{"formula": "Sn8TeS3Se4", "case": "two-dimensional (2D) nanosheet", "xc": "DFT-LDA", "remark": "doubtful: the cell and its end members may not have kept one structure", "enthalpy of mixing from the two-dimensional end members Sn2SSe and Sn2TeSe of the same structure type [meV/atom]": 0.600}
{"formula": "monoclinic Li5AgCl6", "sg": "No. 12", "xc": "DFT-LDA", "cell parameter a [Å]": 18.65, "b [Å]": 3.569, "c lattice constant [Å]": 6.213}